Calculated properties

amorphous In-Ga-Zn-O (In:Ga:Zn = 5:1:3), O atom (bonded to 4 In; to 3 In and 1 Zn without the defect; 4.00 Å from the defect) at an O vacancy (charge +2; the missing O was bonded to 2 In and 2 Zn; nearest metals In at 2.1 Å, Zn at 2.4 Å, In at 2.6 Å, Zn at 2.8 Å and Zn at 2.8 Å) by LAK on r2SCAN geometries (remark: such values missed their lab check; a learned potential made the glass; includes a lasting rearrangement of the glass; the sign means little, as η is near 1) -> ¹⁷O QCC (C_Q) 2.35 MHz